Simulation summary

monoclinic Sc2Co2Ge in No. 15 was studied in DFT (r2SCAN), where its per-atom electron population of the occupied Ge(4p) states equals 3.3 and its occupied Ge 4p band center relative to the Fermi level equals -3.44 eV.